Computed values

gaseous CH2BrI, name: bromoiodomethane
functional: ωB97M-V//ωB97X-D3(BJ)
remark: not checked against measurements; spin-contaminated
negative-ion vertical detachment energy (ion made up of loosely held fragments): 3.18 eV

gaseous ZnEt2(NCMe), name: (acetonitrile)diethylzinc
functional: PBE0-D3(BJ)//ωB97X-D3(BJ)
remark: not checked against measurements; the ion is at best metastable
E(neutral) − E(anion) at the anion's equilibrium geometry: 1.51 eV

gaseous IrCp(CO)(SMe2), name: carbonyl(cyclopentadienyl)(dimethyl sulfide)iridium
functional: B2GP-PLYP-D3(BJ)//ωB97X-D3(BJ)
remark: not checked against measurements; the ion is at best metastable
negative-ion vertical detachment energy (ion made up of loosely held fragments): 2.23 eV

gaseous Rh(NH2), name: amidorhodium
functional: ωB97M-V//ωB97X-D3(BJ)
remark: not checked against measurements; spin-contaminated; not a one-electron transition, so may not be a spectrum's first strong band
E(neutral) − E(anion) at the anion's equilibrium geometry: 0.82 eV

gaseous GaMe(OH2), name: aqua(methyl)gallium
functional: ωB97M-V//ωB97X-D3(BJ)
remark: not checked against measurements; more diffuse functions might bind the anion more; the ion is at best metastable
negative-ion vertical detachment energy (ion made up of loosely held fragments): 0.20 eV

gaseous GeH3I, name: iodogermane
functional: B2GP-PLYP-D3(BJ)//ωB97X-D3(BJ)
remark: not checked against measurements; probably a little low, as the bonds to iodine come out too short
E(neutral) − E(anion) at the anion's equilibrium geometry: 2.02 eV

gaseous C7F8, name: octafluorotoluene
functional: B2GP-PLYP-D3(BJ)//ωB97X-D3(BJ)
remark: not checked against measurements
E(neutral) − E(anion) at the anion's equilibrium geometry: 1.89 eV

gaseous InMe3(NHMe2), name: (dimethylamine)trimethylindium
functional: ωB97M-V//ωB97X-D3(BJ)
remark: not checked against measurements; the ion is at best metastable
negative-ion vertical detachment energy (ion made up of loosely held fragments): 1.11 eV